First-principles data

At the HSE06 on r²SCAN geometries level, an O atom (bonded to 4 In; 3.87 Å from the defect) at an O vacancy (charge +2; the missing O was bonded to 4 In; nearest metals In at 2.3 Å, In at 2.4 Å, In at 2.5 Å, In at 2.8 Å and In at 3.0 Å) in amorphous In-Ga mixed oxide with a molar In-to-Ga ratio of 2:1 (remark: such values missed their lab check; a learned potential made the glass) shows a quadrupole coupling C_Q of ¹⁷O of -3.01 MHz.

According to r²SCAN, an O atom (bonded to 1 Ga and 2 Zn; 2.83 Å from the defect) at an O vacancy with one H 2.1 Å away (charge +1; as H on metal; the missing O was bonded to 3 Ga; the metals nearest to the vacant site are Ga at 1.9 Å, Ga at 2.2 Å, Ga at 2.4 Å, Zn at 2.6 Å and Zn at 2.7 Å) in amorphous Ga-Zn mixed oxide with a molar Ga-to-Zn ratio of 1:2 (remark: such values missed their lab check; a learned potential made the glass) has a quadrupole coupling C_Q of ¹⁷O of 4.19 MHz and a field-gradient asymmetry η of 0.23.

According to LAK on r²SCAN geometries, an O atom (bonded to 3 In and 1 Zn; 3.30 Å from the defect) at interstitial H (charge +1; as a hydroxyl; nearest metals Zn at 2.5 Å, In at 2.7 Å, In at 2.8 Å, In at 2.8 Å and In at 3.4 Å) in a-In–Ga–Zn–O with cation ratio In:Ga:Zn = 10:1:1 (remark: such values missed their lab check; a learned potential made the glass) has a quadrupole coupling C_Q of ¹⁷O of 2.24 MHz.

According to LAK on r²SCAN geometries, an O atom (bonded to 1 Ga and 2 Zn at 1.80 to 1.95 Å) (the 3rd highest in coupling of 3 such) in amorphous Ga-Zn oxide (Ga:Zn = 1:1) (defect-free, quenched sample 6) (remark: such values missed their lab check; a learned potential made the glass) has a quadrupole coupling C_Q of ¹⁷O of 3.93 MHz.

According to r²SCAN with semicore states, an O atom (bonded to 4 In at 2.14 to 2.28 Å) in amorphous In-Zn mixed oxide with a molar In-to-Zn ratio of 5:1 (defect-free, melt-quenched sample 4) (remark: such values missed their lab check; a learned potential made the glass; the sign means little, as η is near 1) has a quadrupole coupling C_Q of ¹⁷O of -1.59 MHz.

According to r²SCAN, an O atom (bonded to 4 Zn; 3.89 Å from the defect) at an O vacancy (charge 0; the missing O was bonded to 2 In and 2 Zn; nearest metals Zn at 1.7 Å, In at 1.9 Å, In at 2.3 Å, Zn at 2.3 Å and Zn at 2.9 Å) in amorphous In-Zn mixed oxide with a molar In-to-Zn ratio of 1:5 (remark: such values missed their lab check; a learned potential made the glass; it may ionize in a larger cell) has a quadrupole coupling C_Q of ¹⁷O of -2.04 MHz and a field-gradient asymmetry η of 0.77.

At the LAK on r²SCAN geometries level, an O atom (bonded to 3 In and 1 Ga at 1.95 to 2.20 Å) in amorphous In-Ga-Zn oxide (In:Ga:Zn = 4:1:1) (defect-free, quenched sample 5) (remark: such values missed their lab check; a learned potential made the glass) shows a quadrupole coupling C_Q of ¹⁷O of 2.69 MHz.

According to r²SCAN with semicore states, an O atom (bonded to 2 Ga and 1 Zn at 1.84 to 1.99 Å) in a-In–Ga–Zn–O with cation ratio In:Ga:Zn = 1:3:6 (defect-free, melt-quenched sample 7) (remark: such values missed their lab check; a learned potential made the glass) has a quadrupole coupling C_Q of ¹⁷O of 5.19 MHz.

At the HSE06 on r²SCAN geometries level, an O atom (bonded to 1 In and 2 Ga; 3.55 Å from the defect) at interstitial H (charge +1; as a hydroxyl; nearest metals Ga at 2.5 Å, In at 2.6 Å, Ga at 2.6 Å, Ga at 2.7 Å and In at 2.8 Å) in amorphous In-Ga mixed oxide with a molar In-to-Ga ratio of 1:5 (remark: such values missed their lab check; a learned potential made the glass) shows a quadrupole coupling C_Q of ¹⁷O of 5.20 MHz.

At the HSE06 on r²SCAN geometries level, an O atom (bonded to 4 In; 2.43 Å from the defect) at an O vacancy (charge +2; the missing O was bonded to 3 In; nearest metals In at 2.3 Å, In at 2.3 Å, In at 2.6 Å, In at 3.0 Å and In at 3.5 Å) in non-crystalline In2O3 (remark: such values missed their lab check; a learned potential made the glass; includes a lasting rearrangement of the glass) shows a quadrupole coupling C_Q of ¹⁷O of -3.39 MHz.

At the HSE06 on r²SCAN geometries level, an O atom (bonded to 2 In, 1 Ga and 1 Zn; to 2 In and 1 Ga without the defect; 3.29 Å from the defect) at interstitial H (charge -1; as a hydroxyl; nearest metals Ga at 2.3 Å, Ga at 2.4 Å, In at 2.5 Å, Ga at 2.6 Å and In at 2.9 Å) in a-In–Ga–Zn–O with cation ratio In:Ga:Zn = 1:2:1 (remark: such values missed their lab check; a learned potential made the glass; metals trap two of the electrons, and in HSE06 such forms are almost never as stable as charge +1; includes a lasting rearrangement of the glass) shows a quadrupole coupling C_Q of ¹⁷O of -3.38 MHz.

At the r²SCAN level, an O atom (bonded to 1 Ga and 3 Zn; 3.10 Å from the defect) at an O vacancy (charge 0; the missing O was bonded to 4 Zn; nearest metals Zn at 1.5 Å, Zn at 1.8 Å, Zn at 1.9 Å, Zn at 2.5 Å and Zn at 3.3 Å) in amorphous Ga-Zn mixed oxide with a molar Ga-to-Zn ratio of 1:5 (remark: such values missed their lab check; a learned potential made the glass) shows a quadrupole coupling C_Q of ¹⁷O of 3.75 MHz and a field-gradient asymmetry η of 0.84.

According to r²SCAN with semicore states, an O atom (bonded to 3 Ga at 1.83 to 1.95 Å) in non-crystalline Ga2O3 (defect-free, melt-quenched sample 6) (remark: such values missed their lab check; a learned potential made the glass) has a quadrupole coupling C_Q of ¹⁷O of 4.93 MHz.

According to HSE06 on r²SCAN geometries, an O atom (bonded to 1 In and 3 Zn; 2.93 Å from the defect) at an O vacancy holding one H (charge -1; as H on metal; the missing O was bonded to 3 In and 1 Zn; nearest metals In at 2.0 Å, Zn at 2.4 Å, In at 2.4 Å, In at 2.5 Å and Zn at 2.9 Å) in amorphous In-Ga-Zn oxide (In:Ga:Zn = 2:1:3) (remark: such values missed their lab check; a learned potential made the glass; metals trap two of the electrons, and in HSE06 such forms are almost never as stable as charge +1; includes a lasting rearrangement of the glass) has a quadrupole coupling C_Q of ¹⁷O of 2.90 MHz.

At the LAK on r²SCAN geometries level, an O atom (bonded to 2 In, 1 Ga and 1 Zn; 2.69 Å from the defect) at an O vacancy with one H 2.3 Å away (charge -1; as H on metal; the missing O was bonded to 2 In and 1 Ga; the metals nearest to the vacant site are Ga at 1.4 Å, In at 1.8 Å, In at 2.2 Å, Ga at 3.3 Å and Zn at 3.5 Å) in melt-quenched amorphous InGaZnO4 (quench rate 3 K/ps) (remark: such values missed their lab check; a learned potential made the glass; metals trap two of the electrons, and in HSE06 such forms are almost never as stable as charge +1) shows a quadrupole coupling C_Q of ¹⁷O of -2.18 MHz.

According to LAK on r²SCAN geometries, an O atom (bonded to 2 In and 2 Zn; to 2 In and 3 Zn without the defect; 2.90 Å from the defect) at interstitial H (charge +1; as a hydroxyl; nearest metals Zn at 2.5 Å, Zn at 2.6 Å, Zn at 2.6 Å, Zn at 2.7 Å and Zn at 2.9 Å) in amorphous In-Zn mixed oxide with a molar In-to-Zn ratio of 1:2 (remark: such values missed their lab check; a learned potential made the glass) has a quadrupole coupling C_Q of ¹⁷O of -2.11 MHz.